DFT results

TiAsCl (P3m1, trigonal), 2D form, 3L by PET-MAD-S 1.6+D3(BJ) (machine-learned potential) → energy of cleavage 0.52 J/m²
BAlAsSb (R3m, rhombohedral), (11-20) face, t_film = 5.8 Å by DFT-PBEsol → electron affinity χ 4.17 eV
InS (Pnnm, orthorhombic), (010) face, t_film = 5.3 Å by MACE-MPA-0 (machine-learned potential) → surface formation energy 0.54 J/m²
ZrCuSiAs (P4/nmm, tetragonal) by DFT-PBEsol → volume per atom 15.8 Å³/atom
GeSb2Te4 (R3m, rhombohedral), 2D form, layer number N = 1 by hybrid DFT (HSE06) → theoretical direct gap Eg,dir 0.739 eV
Ca9SnGe2O3 (P-3m1, trigonal) by SevenNet-l3i5 (machine-learned potential) → Voigt–Reuss–Hill shear modulus 34.68 GPa, VRH-averaged elastic modulus E 87.49 GPa, ω_max(Γ) of the simulation cell 318.0 cm⁻¹, mixing enthalpy with respect to Pm-3m Ca3SnO and Pm-3m Ca3GeO 0.583 meV per atom
rhombohedral BiFeO3 by r2SCAN+rVV10 → highest spin moment of any atom 3.969 μ_B [expt.: ordered moment 3.8 μB (for Fe, approximate)]
CuSe2 (Pnnm), (010) surface, 12.2 Å film by DFT-PBE → N(E) within ~0.2 eV of EF 0.533 states/eV per atom